CoNi (space group R-3m), (0001)-oriented surface, film thickness 8.0 Å by r2SCAN → E_surf 2.08 J m⁻²
CaY2AlO (space group P4/mmm), neutral Y-on-Al antisite defect, 30-atom supercell, elemental reference states by HSE06 (remark: doubtful: it includes the strain energy of another functional's geometry) → E_f 3.67 eV
Pt3CuAl6 (space group P3m1), (11-20)-oriented surface, film thickness 8.4 Å by HSE06 → WF 4.74 eV
MgCd2SSe2 (space group Immm), (010) surface, 11.0 Å film by PBEsol → ionization potential (IP) 5.24 eV